formula & symmetry & case & method & remark & result & experiment \\
\hline
ordered In$_{0.5}$Ga$_{0.5}$S$_{0.25}$Se$_{0.75}$ & P3m1 & Vac$_\text{S}^{0}$ center, calculated in a cell of 32 atoms & PBE+D3(BJ) & - & mean outward displacement of first-shell atoms from the defect site -0.068 Å; largest displacement of a host atom 0.078 Å & - \\
ordered Sn$_{0.25}$Si$_{0.25}$Ge$_{0.5}$ & R3m & Ge$_\text{Si}^{0}$ center, calculated in a cell of 28 atoms & PBE & - & average DOS within approximately ±0.4 eV of the Fermi level 0.080 states/eV per atom & - \\
KVH$_{3}$ & Pm$\bar{3}$m & - & RPBE & - & calculated largest E$_{g}$ near the Fermi energy 1.680 eV; calculated energy gap between occupied and unoccupied states 1.680 eV & - \\
ordered Sn$_{1.5}$GeSi$_{0.5}$N$_{4}$ & Pm & substitutional vanadium impurity at the Sn site (site 1 of 3), V doping level: 11.1% & LDA & doubtful: the moment doesn't fit the electron count, so bands are partly filled on this k-mesh & M$_{tot}$ per cell 0.889 Bohr magnetons; maximum site-projected spin moment 0.878 Bohr magnetons & - \\
(10$\bar{1}$0) layered hexagonal AlN surface & - & thickness t = 11.4 Å & MS2 & - & electron affinity χ 2.57 eV & AlN (P63mc): electron affinity 1.9 eV \\
ScCu$_{2}$InO$_{4}$ & C2/m & - & PBEsol & - & θ$_{D}$ from the mean sound velocity 376.5 K & - \\
PdSeS & P2$_{1}$/c & Sb$_\text{S}$ center, substituted fraction x = 1/8 & LDA & doubtful: it includes the strain energy of another functional's geometry & substitution energy E$_{sub}$ -0.03 eV & - \\
(100) Ta$_{2}$NbAl$_{9}$ surface & C2/m & thickness t = 8.5 Å & SevenNet-0 (machine-learned potential) & - & E$_{surf}$ 1.68 J/m2 & - \\